Computed values

Within r2SCAN+rVV10, intermetallic InBi2 in P-3m1 is found to have a density of 9.37 g/cm³, an energy above competing phases of 69 meV/atom, a cohesive energy of 2.52 eV/atom and a states at Fermi level of 0.50 per eV per atom.

Within r2SCAN+rVV10, intermetallic Cu2HgZn2 in I4/mmm is found to have a density of 10.88 g/cm³, an energy above competing phases of 116 meV/atom, a cohesive energy of 2.45 eV/atom and a states at Fermi level of 0.22 per eV per atom.

Ba2Au3Ga5 in Ibam was studied in DFT (r2SCAN), where its density equals 8.91 g/cm³, its energy above competing phases equals 7 meV/atom, its cohesive energy equals 3.46 eV/atom and its states at Fermi level equals 0.45 per eV per atom.

Within r2SCAN+U, terbium copper oxide (TbCuO3) in Pnma is found to have a density of 8.29 g/cm³ and an energy above competing phases of 55 meV/atom.